First-principles data

the gas-phase ligand exchange WO2Cl2 + In(CH3)3 → WO2(CH3)Cl + In(CH3)2Cl; ωB97X-D3(BJ); reacting W-Cl bond length in reactant 1: 2.25 Å; MBO(W–Cl) for the reacting bond in the first reactant: 1.09; atomic charge of W in the first reactant from Hirshfeld population analysis: 0.78 e; r(In-C) for the reacting bond of reactant 2: 2.15 Å; In-C Mayer BO (reacting bond, reactant 2): 1.03; net atomic charge of In in the second reactant from Hirshfeld analysis: 0.60 e